First-principles data

Compound & Symmetry & System & Functional & Remark & Result \\
\hline
eta2-CuAl & - & monocrystalline with (001) top facet, current flow in the plane of that facet and normal to [010], zero surface specularity & r2SCAN + a Boltzmann size-effect model & not checked against measurements; its bulk resistivity comes from a calculation that missed its lab check & ρ$_{film}$ (5 nm, 295 K) 18.9 μΩ-cm; ρ$_{film}$ (10 nm, 295 K) 12.9 μΩ-cm; ρ$_{film}$ (20 nm, 295 K) 9.46 μΩ-cm \\
Al(OiPr)3 adsorbed on hydroxylated α-Al2O3(0001), with 15.3 bridging OH per nm² & - & not dissociated, surface concentration 0.73E14 cm-2 & RPBE-D3//r2SCAN+rVV10 & not checked against measurements; counts from the monomer, though the vapour can be largely dimers & adsorption energy (negative if bound) -2.77 eV \\
substrate-free ZrO$_{2}$ film 2 cation layers thick, cut parallel to the (001) plane of the tetragonal P42/nmc crystal & - & indexed with a = 3.6 Å, b = 3.6 Å, c = 5.2 Å, slab cell relaxed in plane, per-area values normalized to the as-cut area, no adsorbates & r2SCAN+rVV10 & not checked against measurements & specific surface energy (mean of both faces) 1.0 J m⁻²; E$_{rel}$ (reference: bulk monoclinic P21/c) 853.5 meV per cation; bulk energy difference ΔE, parent phase minus monoclinic (P21/c) phase 60.9 meV per cation; vacuum-level difference ΔE$_{vac}$ between the two sides (absolute value) 0.00 eV \\
the gas-phase ion-pair formation e⁻ + CH2=CHCN → CHCHCN⁺ (rearranged) + H⁻ + e⁻ & - & parent molecule: acrylonitrile & ωB97M-V//ωB97X-D3(BJ) & not checked against measurements & 0 K thermochemical limit for the reaction 12.92 eV \\
LiIrAl$_{2}$ & Fm$\bar{3}$m & monocrystalline with (001) top facet, current flow in the plane of that facet and normal to [110], zero surface specularity & r2SCAN + a Boltzmann size-effect model & not checked against measurements; its bulk resistivity comes from a calculation that missed its lab check & ρ$_{film}$ (5 nm, 295 K) 18.9 μΩ-cm; ρ$_{film}$ (10 nm, 295 K) 14.6 μΩ-cm; ρ$_{film}$ (20 nm, 295 K) 12.2 μΩ-cm \\
reaction ZrCl* + H* → Zr* + HCl* on Si-terminated ZrSi2(021) (axes c < a < b) & - & - & rev-vdW-DF2 & this method missed its lab check; probably too high; no saddle, and the path may rise further; the top lies below the separated reactants or products & ΔE$_{max}$ of the proposed path vs. separately adsorbed reactants 2.59 eV \\
amorphous In-Ga oxide (In:Ga = 1:2) & - & O atom (neighbours Ga at 1.92 Å (which has 4 O), In at 2.05 Å (5 O), In at 2.14 Å (6 O)), defect-free, quenched sample 2 & DFT (r2SCAN) & not checked against measurements; a learned potential made the glass & initial-state O 1s core-level binding energy shift relative to the O average in the defect-free film -0.51 eV \\
bare (111) face of copper & - & reaction SiH(NMe2)3 → SiH(NMe2)2* + NMe2* (SiH(NMe2)3 = tris(dimethylamino)silane), 0.88 nm² periodic slab, gas held at 10 Pa & transition-state theory on r2SCAN+rVV10 & this method missed its lab check on sticking probabilities; the product can fall back, so it assumes a further step that takes 1 s; with estimated vibrations & log10 of the net turnover frequency in s⁻¹ at 150 °C, neglecting competing reactions -4.3; log10 of the net turnover frequency in s⁻¹ at 250 °C, neglecting competing reactions -6.5; log10 of the net turnover frequency in s⁻¹ at 350 °C, neglecting competing reactions -8.0; log10 of the net turnover frequency in s⁻¹ at 450 °C, neglecting competing reactions -9.0 \\
the reaction cyclo[CCCHCHCH]* → CCHCHCHC* on Sc/Si-terminated ScSi(010) (axes c < a < b) & - & - & rev-vdW-DF2 & - & transition-state C–C bond length for the bond being broken 2.23 angstrom; magnitude of the TS imaginary frequency with the slab atoms held fixed 395 cm^-1; net Bader charge of the adsorbate at the transition state -2.51 e; E$_{ZPE}$(TS) − E$_{ZPE}$(IS) -0.07 eV \\
the aqueous cleavage of the Si-O bond of Si(OSiH3)F2-OSiH3 (a cluster model of SiO2) by HF2⁻ with NH4⁺ & - & 3 further explicit waters, etchant at 1 mol/L, its parts already together, associative path & LC-ωPBE-D3(BJ)/SMD//B3LYP-D4 & this method missed its lab check & relative free energy of the product complex (PC) at 25 °C, with the sum of the isolated reactants set to zero 0.9 kJ mol⁻¹ \\
bcc Mo Σ13(510)[001] symmetric tilt GB with Ta solute & - & substitutional (Mo replaced), solute loading 1.32 atoms per nm² & r2SCAN + Landauer transport & this method missed its lab check on pure metals' clean boundaries; may not be converged & excess specific resistance relative to the clean boundary 0.005 fΩ m²; area-normalized resistance 0.593 fΩ m²; average reflection probability R 42.3 %; area-normalised Landauer conductance, G/A 0.7127 ×10¹⁵ S/m² \\
atomic H adsorbed on Si(100)-(2×1), with one F on each dimer atom & - & coverage of 0.85 nm⁻² & r2SCAN+rVV10 & a bond of the surface opens & shortest interfacial H-Si bond, adsorbate H to substrate Si 1.49 angstrom \\